Computed values

When the BaPdO3(10-10) surface (#186) (t_film = 19.6 Å) is calculated with r²SCAN, the ionization energy is 4.00 eV.
When the YAlN2(010) surface (#33) (t_film = 3.5 Å) is calculated with LDA, the ionization energy is 3.92 eV.